DFT results

BaSrNi$_2$O$_6$ in P$\bar{6}$m2, hexagonal, spin-unpolarized by r²SCAN -> density 5.78 g/cm³, cohesive energy 4.95 eV/atom
zinc-blende ScP by r²SCAN -> density 2.43 g/cm³, cohesive energy 4.86 eV/atom; vs expt.: ScP (Fm-3m): cohesive energy 1062 kJ/mol (heats of formation); ScP (NaCl type, Fm-3m): density 3.365 g/cm³ (powder, x-ray density)
Ni$_2$TiO$_4$ in P4$_1$22, tetragonal by r²SCAN -> density 5.23 g/cm³, energy above competing phases 69 meV/atom, cohesive energy 5.65 eV/atom
L12 Ni$_3$In by r²SCAN -> density 9.55 g/cm³, energy above competing phases 71 meV/atom, cohesive energy 4.13 eV/atom, states at Fermi level 0.67 per eV per atom
Na2BaMnV2O8 in P-3 by r2SCAN+U -> density 4.06 g/cm³, energy above competing phases -22 meV/atom
half-Heusler NbIrGe by r²SCAN -> density 11.08 g/cm³, energy above competing phases -203 meV/atom, cohesive energy 6.52 eV/atom
Zr$_9$C$_4$O$_2$ in C2/m, monoclinic by r²SCAN -> density 6.54 g/cm³, cohesive energy 7.15 eV/atom, states at Fermi level 0.411 per eV per atom
Hf$_2$PSe$_2$ in R$\bar{3}$m, rhombohedral by r²SCAN -> density 8.01 g/cm³, energy above competing phases 17 meV/atom, cohesive energy 5.72 eV/atom, states at Fermi level 0.25 per eV per atom
Ba$_7$ZrTa$_8$O$_{16}$N$_8$ in Pm, monoclinic by r²SCAN -> density 8.59 g/cm³, energy above competing phases 140 meV/atom, cohesive energy 6.72 eV/atom, states at Fermi level 0.16 per eV per atom
PdSi$_7$O$_{16}$ in C2, monoclinic by r²SCAN -> density 2.56 g/cm³, energy above competing phases 164 meV/atom, cohesive energy 5.96 eV/atom
CTe$_2$ in I$\bar{4}$2d, tetragonal, spin-unpolarized by r2SCAN+rVV10 -> density 6.03 g/cm³, cohesive energy 3.30 eV/atom, states at Fermi level 0.063 per eV per atom
La$_3$Au$_7$Ge$_4$ in C2/m, monoclinic by r²SCAN -> density 11.79 g/cm³, energy above competing phases 30 meV/atom, cohesive energy 4.32 eV/atom, states at Fermi level 0.35 per eV per atom
Th2Au3 in P4/mbm by r²SCAN -> density 14.19 g/cm³, energy above competing phases 62 meV/atom, cohesive energy 5.08 eV/atom, states at Fermi level 0.81 per eV per atom
LiTaN$_2$ in R$\bar{3}$m, rhombohedral by r²SCAN -> density 8.61 g/cm³, energy above competing phases 47 meV/atom, cohesive energy 6.01 eV/atom
Pd3Tl2S2 in R-3m by r²SCAN -> density 9.29 g/cm³, energy above competing phases -20 meV/atom, cohesive energy 3.61 eV/atom, states at Fermi level 0.50 per eV per atom
SrAl3 in P63/mmc by r²SCAN -> density 3.19 g/cm³, energy above competing phases 43 meV/atom, cohesive energy 3.38 eV/atom, states at Fermi level 0.42 per eV per atom
Ca16GeMo15O48 in P-1 by r2SCAN+U -> density 5.09 g/cm³, energy above competing phases 13 meV/atom
NaAg$_4$F$_5$ in I4/m, tetragonal by r²SCAN -> density 6.65 g/cm³, energy above competing phases 7 meV/atom, cohesive energy 3.21 eV/atom
Sc$_3$Te$_2$Se$_2$ in C2/m, monoclinic by r²SCAN -> density 5.05 g/cm³, energy above competing phases 44 meV/atom, cohesive energy 4.76 eV/atom, states at Fermi level 0.43 per eV per atom
ZrAgCd in P63/mmc by r²SCAN -> density 8.80 g/cm³, energy above competing phases -1 meV/atom, cohesive energy 3.33 eV/atom, states at Fermi level 0.46 per eV per atom
AuAl7W12O48 in P1 by r²SCAN -> density 5.31 g/cm³, energy above competing phases 46 meV/atom, cohesive energy 6.27 eV/atom
ZnMo$_2$O$_7$ in P2$_1$, monoclinic by r²SCAN -> density 3.39 g/cm³, energy above competing phases 52 meV/atom, cohesive energy 5.23 eV/atom
neighborite (NaMgF$_3$) by r2SCAN+rVV10 -> density 3.16 g/cm³, energy above competing phases -26 meV/atom, cohesive energy 4.67 eV/atom; vs expt.: density 3.03 g/cm³ (neighborite)
Cr$_7$ReN$_{16}$ in P$\bar{6}$m2, hexagonal by r²SCAN -> density 6.65 g/cm³, energy above competing phases 238 meV/atom, cohesive energy 4.80 eV/atom